Simulation summary

[r²SCAN] SrCo2Ga2 intermetallic [I4/mmm]: magnetization M = 0.00 Bohr magnetons per atom
[r2SCAN+rVV10] C12H12NaO12Sm [C222_1]: mass density = 2.23 g/cc
[r²SCAN] SrCaIr2 [Amm2]: unscreened Drude plasma energy = 3.43 eV, minimum Drude plasma frequency over polarization directions = 2.84 eV, lowest plasmon excitation energy = 9.82 eV, opaque-surface solar absorptance α_sol = 59 %, fraction of daylight transmitted by a 10-nm-thick film = 32 %, width of the photon-energy range with hyperbolic dispersion = 0.00 eV
[r2SCAN with spin–orbit coupling] CrMoO3 (chromium molybdenum oxide) [R-3]: orbital moment per Cr atom (M ∥ c) = -0.022 μB, orbital moment per Mo atom (M ∥ c) = -0.047 μB, chromium orbital moment m_orb for S ∥ a = -0.021 μB, molybdenum orbital moment m_orb for S ∥ a = -0.046 μB
[r2SCAN+rVV10] Y6Sb3AsS2 [C2/m]: L* = 63, a* (CIELAB colour) = 3, CIE 1976 b* coordinate = -4, CIELAB chroma = 6
[r²SCAN] Sc4IrAg3 intermetallic [P4/mmm] (remark: metallic, and in good metals electrons carry most of the heat): bulk modulus divided by modulus of rigidity = 4.03, vl = 4.25 km s⁻¹, transverse speed of sound = 1.83 km s⁻¹, average sound velocity = 2.07 km s⁻¹, ΘD = 231 K, amorphous limit of the lattice thermal conductivity = 0.62 W/m-K
[r2SCAN+rVV10 shifted to the HSE06 gap] CsNCl [P2_1/c]: real part of the refractive index at 589 nm with the electric field 31° off the a axis = 1.47, nb(589 nm) = 1.49, n (λ = 589 nm, E at 19° to c) = 1.52
[HSE] Ba3Ca2Si2N6 [C2/c]: calculated lowest direct bandgap = 2.77 eV, calculated band-gap energy (incl. SOC) = 2.64 eV
[r²SCAN] Ag6PtF12 [R-3]: calculated VBM-to-CBM gap of the insulating spin channel = 2.09 eV
[r2SCAN+rVV10] AlC4N2H4Br3 [C2/c]: formation energy relative to the convex hull = 199 meV atom⁻¹, atomisation energy per atom = 4.54 eV/atom, mass density = 2.74 g/cc
[r²SCAN] SrCuPaS4 (strontium copper protactinium sulfide) [P2_1/m]: average electron effective mass = 12.00 mₑ
[r²SCAN] Ba3AlSb2O9 [P-3m1], Sb-121 Mossbauer data: Sb isomer shift δ (vs. InSb) = 2.26 mm/s, electric quadrupole interaction parameter eQV_zz for antimony = 0.57 mm/s, Vzz(Sb) = -1.29 ×10²¹ V/m², quadrupole asymmetry parameter for antimony = 0.00
[r²SCAN] Ba2Au5Ga2 intermetallic [P4/mmm]: ρλ product along the least favorable axis = 18.2 ×10⁻¹⁶ Ω m²
[r²SCAN] LaPd4Si12 (lanthanum palladium silicide) [Im-3]: unscreened Drude plasma energy = 3.89 eV, lowest plasmon excitation energy = 16.80 eV, opaque-surface solar absorptance α_sol = 38 %, fraction of daylight transmitted by a 10-nm-thick film = 21 %, ⟨ε2^inter⟩ (800–2500 nm) = 48
[r2SCAN+rVV10 shifted to the HSE06 gap] Tl2BaNb2O7 (thallium barium niobium oxide) [C2/m]: lowest photon energy with direct absorption coefficient α_dir ≥ 1 μm⁻¹ = 4.06 eV, calculated absorption onset energy minus bandgap = 1.45 eV, lowest photon energy with direct absorption coefficient α_dir ≥ 10 μm⁻¹ = 4.40 eV, absorption coefficient at 589 nm from direct transitions = 0.00 per μm, theoretical maximum power conversion efficiency of a 0.5 μm thick solar cell from direct absorption = 0.1 %
[r²SCAN] Ta6Nb5Pt intermetallic [Immm]: average QTAIM atomic volume of Ta = 17.5 Å³, average QTAIM atomic volume of Nb = 16.7 Å³, average QTAIM atomic volume of Pt = 23.1 Å³